PET-OMAD-S+D3(BJ) (machine-learned potential) predicts that triclinic H2GaCl5 (No. 1) has a volume of 22 Å³ per atom. DFT-r2SCAN gives rhombohedral CuNi2PdSc4 (No. 166) ((10-10) plane strained biaxially by -0.5%) a volume of 16 Å³ per atom. r2SCAN+D3(BJ) predicts that trigonal AlInSeS (No. 156) has a volume of 25 Å³ per atom. EAM (force field) predicts that tetragonal CoAg3 (No. 139) (remark: not the ground state) has a volume of 16 Å³ per atom. MS-B86bl predicts that HgBe2SSe2 (P3m1) has a volume of 20 Å³ per atom. DFT-r2SCAN gives orthorhombic MgHgBeTe3 (No. 44) a volume of 30 Å³ per atom. DFT-r2SCAN predicts that orthorhombic Sn3RhIr2Mn3Ti3 (No. 44) has a volume of 15 Å³ per atom. rigid-ion Morse (force field) gives SrCa4O5 (C2/m) (+0.8% biaxial strain in the (001) plane) a volume of 14 Å³ per atom. TM predicts that cubic Rh4LaMg (No. 216) has a volume of 17 Å³ per atom. r2SCAN+rVV10 gives rhombohedral GeSiC2 (No. 160) (at a pressure of 5 GPa) a volume of 11 Å³ per atom. DFT (LDA) gives PdSbAs (Pmn21) (-0.8% biaxial strain in the (001) plane) a volume of 20 Å³ per atom. PBEsol+D3 predicts that Ag2GaBSe4 (I-4) has a volume of 21 Å³ per atom. DFT-r2SCAN gives trigonal Ir9Ti2Hf (No. 164) a volume of 15 Å³ per atom. TM gives Sc3GeSe2 (Immm) (+3% uniaxial strain along [100]) a volume of 21 Å³ per atom. GFN1-xTB (tight binding) gives B4P3Sb (Amm2) (+0.75% uniaxial strain along [100]) a volume of 13 Å³ per atom. r2SCAN+rVV10 predicts that monoclinic GaSb3Se3Te3 (No. 6) has a volume of 29 Å³ per atom.